DFT results

compound; system; theory; remark; transition level above valence band of monolayer MoS2 (0/-1) [eV]
interstitial hydrogen near the interface between amorphous SiO₂ and monolayer MoS₂; 0.4 Å on the monolayer MoS₂ side of interface 2, bonded to 1 oxygen at charge +1 but to 1 sulfur at charge -1; TASK; "one site in one model; not converged with the cell's size; the same calculation in HSE06 missed its lab check"; 1.67